We ran r2SCAN on Ba9La3Mg5Nb7O36 in Pmm2 and found that its electron effective mass m<sub>n</sub>* (density of states) is 2.5 m₀, its effective density of states for electrons at T = 300 K is 9.8e+19 cm⁻³, its energy separation between the two lowest conduction bands is 0.08 eV, its m<sub>h</sub> is 4.5 m₀, its valence-band density-of-states effective mass is 8.1 m₀ and its effective density of states for holes at T = 300 K is 5.7e+20 cm⁻³.

We ran r2SCAN on Nb1 O5 P1 in Pnma, no. 62 and found that its electron effective mass m<sub>n</sub>* (density of states) is 6.7 m₀, its effective density of states for electrons at T = 300 K is 4.3e+20 cm⁻³, its energy separation between the two lowest conduction bands is 0.00 eV, its m<sub>h</sub> is 2.4 m₀, its valence-band density-of-states effective mass is 4.9 m₀ and its effective density of states for holes at T = 300 K is 2.7e+20 cm⁻³.

We ran r2SCAN on F4 H2 Mg1 in Fddd, no. 70 and found that its electron effective mass m<sub>n</sub>* (density of states) is 0.53 m₀, its effective density of states for electrons at T = 300 K is 9.6e+18 cm⁻³, its energy separation between the two lowest conduction bands is 4.56 eV, its m<sub>h</sub> is 6.5 m₀, its valence-band density-of-states effective mass is 9.2 m₀ and its effective density of states for holes at T = 300 K is 7e+20 cm⁻³.

When Br4 Cl2 Cs2 Pd1 in I4/mmm, no. 139 is calculated with r2SCAN+rVV10, the electron effective mass m<sub>n</sub>* (density of states) is 1.0 m₀, the effective density of states for electrons at T = 300 K is 2.6e+19 cm⁻³, the energy separation between the two lowest conduction bands is 0.78 eV, the m<sub>h</sub> is 1.2 m₀, the valence-band density-of-states effective mass is 2.7 m₀ and the effective density of states for holes at T = 300 K is 1.1e+20 cm⁻³.

We ran r2SCAN+rVV10 on Ag2 S1 Se3 Sn1 Sr1 in P1, no. 1 and found that its electron effective mass m<sub>n</sub>* (density of states) is 0.28 m₀, its effective density of states for electrons at T = 300 K is 3.7e+18 cm⁻³, its energy separation between the two lowest conduction bands is 1.35 eV, its m<sub>h</sub> is 0.37 m₀, its valence-band density-of-states effective mass is 0.41 m₀ and its effective density of states for holes at T = 300 K is 6.6e+18 cm⁻³.

We ran r2SCAN+U on As1 Ce1 O3 in P2<sub>1</sub>/m, no. 11 and found that its electron effective mass m<sub>n</sub>* (density of states) is 4.3 m₀, its effective density of states for electrons at T = 300 K is 2.2e+20 cm⁻³, its energy distance to the next-lowest conduction band with the same spin orientation is 0.02 eV, its E<sub>CBM</sub>(opposite spin) − E<sub>CBM</sub> is 0.23 eV, its valence-band density-of-states effective mass is 27 m₀ and its effective density of states for holes at T = 300 K is 3.5e+21 cm⁻³.

We ran r2SCAN on CsRbGa2H8 in R-3m and found that its electron effective mass m<sub>n</sub>* (density of states) is 1.4 m₀, its effective density of states for electrons at T = 300 K is 4e+19 cm⁻³, its energy separation between the two lowest conduction bands is 1.05 eV, its m<sub>h</sub> is 3.4 m₀, its valence-band density-of-states effective mass is 4.8 m₀ and its effective density of states for holes at T = 300 K is 2.6e+20 cm⁻³.

When At1 Li1 Mg2 O6 in R3, no. 146 is calculated with r2SCAN, the electron effective mass m<sub>n</sub>* (density of states) is 0.66 m₀, the effective density of states for electrons at T = 300 K is 1.3e+19 cm⁻³, the m<sub>h</sub> is 7.1 m₀, the valence-band density-of-states effective mass is 18 m₀, the effective density of states for holes at T = 300 K is 1.9e+21 cm⁻³ and the E(VB) − E(VB−1) is 0.03 eV.

When O3 Ta1 Tl1 in P-31c, no. 163 is calculated with r2SCAN+rVV10, the electron effective mass m<sub>n</sub>* (density of states) is 0.80 m₀, the effective density of states for electrons at T = 300 K is 1.8e+19 cm⁻³, the energy separation between the two lowest conduction bands is 0.43 eV, the m<sub>h</sub> is 0.64 m₀, the valence-band density-of-states effective mass is 0.67 m₀ and the effective density of states for holes at T = 300 K is 1.4e+19 cm⁻³.

When K3 S8 Sc3 Zr1 in R-3m, no. 166 is calculated with r2SCAN, the electron effective mass m<sub>n</sub>* (density of states) is 0.86 m₀, the effective density of states for electrons at T = 300 K is 2e+19 cm⁻³, the energy separation between the two lowest conduction bands is 0.12 eV, the m<sub>h</sub> is 0.73 m₀, the valence-band density-of-states effective mass is 1.9 m₀ and the effective density of states for holes at T = 300 K is 6.7e+19 cm⁻³.

When F8 Ge2 Np1 in C2/m, no. 12 is calculated with r2SCAN+rVV10, the electron effective mass m<sub>n</sub>* (density of states) is 13 m₀, the effective density of states for electrons at T = 300 K is 1.2e+21 cm⁻³, the energy distance to the next-lowest conduction band with the same spin orientation is 0.19 eV, the E<sub>CBM</sub>(opposite spin) − E<sub>CBM</sub> is 0.71 eV, the m<sub>h</sub> is 25 m₀ and the valence-band density-of-states effective mass is 13 m₀.

When β-CdUO<sub>4</sub> is calculated with r2SCAN, the electron effective mass m<sub>n</sub>* (density of states) is 11 m₀, the effective density of states for electrons at T = 300 K is 9.7e+20 cm⁻³, the energy separation between the two lowest conduction bands is 0.07 eV, the m<sub>h</sub> is 4.2 m₀, the valence-band density-of-states effective mass is 6.7 m₀ and the effective density of states for holes at T = 300 K is 4.4e+20 cm⁻³.